Calculated properties

Calculations on the etch step *WBr2 + *Br → WBr3(g) (the W is an adatom, and takes Br from the terrace) on Br-covered W(110) (3.5 Br atoms per nm² on the terrace) (1.13 nm² cell) with RPBE//r2SCAN+rVV10 (remark: not checked against measurements; the open-shell product is less sure) yield an overall reaction energy to the desorbed products of 4.76 eV and an E_des(product) of 4.19 eV.

Calculations on the cyclo[CH(SiH2)CHCHCHCH](a) → cyclo[CH(SiH)CHCHCHCH](a) + H(a) step on a TaSi2(10-12) slab with Si termination with optB88-vdW//rev-vdW-DF2 (remark: not checked against measurements) yield an energy change of the surface reaction, each species adsorbed on its own of 0.13 eV.

Calculations on splitting of CH2NH2* into co-products CH2* and NH2* on the (10-11) face of ruthenium with r2SCAN+rVV10//rev-vdW-DF2 (remark: not checked against measurements) yield an energy change of the surface reaction, each species adsorbed on its own of -0.78 eV.

Calculations on the reaction SiH3* → SiH2* + H* (decomposition of an adsorbed fragment; the group's H moves to a surface Si atom that is two bonds from its site) at two neighbouring top atoms (Si-SiH3 and bare Si) on otherwise H-saturated 4H-SiC(0001) (0.98 nm² cell) with HSE06-D3(BJ)//r2SCAN+rVV10 with a ωB97M-V cluster correction (remark: not checked against measurements) yield an energy change of the reaction of -0.24 eV.

Calculations on the reaction CH3CHOH* → CH3CHO* + H* on Rh(111) with r2SCAN+rVV10//rev-vdW-DF2 (remark: not checked against measurements; the slab's lower magnetic state isn't used) yield an energy change of the surface reaction, each species adsorbed on its own of -0.34 eV.

With rev-vdW-DF2//r2SCAN+rVV10, we obtain for the reaction Mo(MeCp)(CO)2(NO) → Mo(MeCp)(CO)2(NO)* (between the inhibitors; Mo(MeCp)(CO)2(NO) = dicarbonyl(methylcyclopentadienyl)(nitrosyl)molybdenum) at a full inhibitor layer of bis(dimethylamino)dimethylsilane (bound by SiMe2(NMe2)2 → SiC4H12N* + C2H6N*; 1.1 per nm²) on pristine TiN(100) (1.78 nm² cell) (remark: not checked against measurements) an E(adsorbed products) − E(separated reactants) of -1.54 eV.

With r2SCAN+rVV10//rev-vdW-DF2, we obtain for the reaction ScCpCl* → Sc(Cp)* + Cl* on Sc/Si-terminated ScSi(010) (axes c < a < b) (remark: this method puts whole depositions too far uphill; the program warned about an electronic state) an energy change of the surface reaction, each species adsorbed on its own of 0.78 eV.

With r2SCAN+rVV10//rev-vdW-DF2, we obtain for the reaction MoH2Cp2* → MoH2(cyclo[CCHCHCHCH])(Cp)* + H* on Si-terminated Mo3Si(110) (remark: this method puts whole depositions too far uphill) an energy change of the surface reaction, each species adsorbed on its own of -1.18 eV.

Calculations on HCOOH(ads) → CHOH(ads) + O(ads) on Mo(110) at a Cl precoverage of 5.3 nm⁻² (1.12 nm² cell) with RPBE//rev-vdW-DF2 (remark: not checked against measurements; the layer rearranges into a higher form than its reference, and a lower one may exist) yield an energy change of the surface reaction, each species adsorbed on its own of -0.98 eV.

With optB88-vdW//r2SCAN+rVV10, we obtain for the reaction nPrCOOH → C4H7O2* + H* (by C-H scission; nPrCOOH = butanoic acid) on bare Cu(111) surface (0.88 nm² cell) (remark: not checked against measurements) an E(adsorbed products) − E(separated reactants), with the surface annealed of 0.12 eV.

Calculations on the surface reaction Al(N(CH3)2)_ads → Al_ads + N(CH3)2_ads on Al/Co-terminated CoAl(110) with RPBE//rev-vdW-DF2 (remark: this method puts whole depositions too far uphill) yield an energy change of the surface reaction, each species adsorbed on its own of 1.32 eV.

With HSE06-D3(BJ)//r2SCAN+rVV10, we obtain for the reaction GeH3* → GeH2* + H* (decomposition of an adsorbed fragment; the group's H moves to a surface Ge atom that is three or more bonds from its site, and its Ge atom bonds to a surface Ge atom that is two bonds from its site) at the two atoms of one dimer (Ge-GeH3 and Ge-H) on (001)-(2×1) surface of Si with a Ge surface layer one atom thick, clean away from the reaction site (2.36 nm² cell) (remark: not checked against measurements; a state with two lone dangling bonds may have a lower, spin-polarized form) an energy change of the reaction of 0.02 eV.

Calculations on *CH3CO → *CH3C + *O on the Ni/Si-terminated NiSi(111) facet with RPBE//rev-vdW-DF2 (remark: not checked against measurements) yield an energy change of the surface reaction, each species adsorbed on its own of -0.65 eV.

With rev-vdW-DF2, we obtain for the surface reaction BCl* + H* → HCl* + B* on the Co(0001) surface (remark: not checked against measurements) an energy change of the surface reaction, each species adsorbed on its own of 2.04 eV.

Calculations on the reaction SiH2Br* → SiHBr* + H* on Si-terminated ZrSi2(021) (axes c < a < b) with r2SCAN+rVV10//rev-vdW-DF2 (remark: not checked against measurements) yield an energy change of the surface reaction, each species adsorbed on its own of -0.41 eV.

With r2SCAN+rVV10, we obtain for the reaction [C5H9O2]* + Hf(NMe2)4 → NMe2* + [C5H9O2]Hf(NMe2)3 (Hf(NMe2)4 = tetrakis(dimethylamido)hafnium) at a full inhibitor layer of pivalic acid (bound by tBuCOOH + OH* → C5H9O2* + H2O; 2.8 per nm²), less one molecule per cell, on amorphous SiO2 with 4.1×10¹⁴ OH/cm² (1.45 nm² cell) (remark: not checked against measurements; one patch of a glass that a learned potential made; the separated products may be too high; the slab has a lower form) an overall reaction energy, separated reactants to separated products of -0.67 eV.

With RPBE//rev-vdW-DF2, we obtain for the reaction CH3C* → CH3* + C* on Si-terminated HfSi(210) (axes b < c < a) (remark: not checked against measurements; the surface itself rearranges) an energy change of the surface reaction, each species adsorbed on its own of 1.44 eV.

With optB88-vdW//rev-vdW-DF2, we obtain for *Al(CH3)3 + *TiI4 → *Al(CH3)3I + *TiI3 on Al-terminated Al3Ti(110) (remark: this method puts whole depositions too far uphill) an energy change of the surface reaction, each species adsorbed on its own of 0.14 eV.

With ωB97M-V//r2SCAN+rVV10, we obtain for the etch step *GaF2 + *N + HF(g) + HF(g) → *GaF2-F + *N-H + HF(g) (HF splitting its H-F bond over GaF2 and N, with a second HF as the proton's relay) on GaN(0001), with three F for every four top Ga atoms (1.05 nm² cell) (remark: not checked against measurements; other bonds change too; the polar slab has an unscreened field; the product isn't quite the equation's) an overall reaction energy, separated reactants to separated products of -0.56 eV, an E(adsorbed products) − E(separated reactants) of -0.90 eV and an E_des(product) of 0.34 eV.

Calculations on cleavage of hydrogen from surface-bound C2H2, with CHC and H both staying adsorbed, on NiSi2(111) terminated by silicon with r2SCAN+rVV10//rev-vdW-DF2 (remark: not checked against measurements) yield an energy change of the surface reaction, each species adsorbed on its own of 0.88 eV.

Calculations on the etch step (*Si)SiCl3 + Cl(g) → *Si• + SiCl4(g) (Cl• breaking the last Si-Si back bond; once the site has reacted with 2 HCl) on Si(111) covered by 1 ML H (one per top Si atom) (1.15 nm² cell) with RPBE//r2SCAN+rVV10 (remark: not checked against measurements; the path was followed in a higher electronic state; without the halogen atom's spin-orbit coupling) yield an E(adsorbed products) − E(separated reactants) of -3.23 eV.

Calculations on bond scission in CHC* to give CH* and C* on a δ-Ni2Si(100) slab terminated by Ni atoms (bulk cell with b < a < c) with optB88-vdW//rev-vdW-DF2 (remark: not checked against measurements) yield an energy change of the surface reaction, each species adsorbed on its own of 0.89 eV.

With RPBE//rev-vdW-DF2, we obtain for the conversion of adsorbed CH3CH and adsorbed oxygen into adsorbed CH2CH and adsorbed OH on Ni(111) (remark: not checked against measurements) an energy change of the surface reaction, each species adsorbed on its own of 0.33 eV.

Calculations on the reaction Ni(acac)* → Ni* + acac* on Al/Ni-terminated NiAl(110) (acac: acetylacetonate) with RPBE//rev-vdW-DF2 (remark: this method puts whole depositions too far uphill) yield an energy change of the surface reaction, each species adsorbed on its own of 0.46 eV.